| formula | space group | case | functional | remark | total magnetic moment per atom [Bohr magnetons per atom] |
|---|---|---|---|---|---|
| wurtzite MnTe | P63mc | (11-20) surface, 8.9 Å film | DFT (LDA) | not the ground state | 2.47 |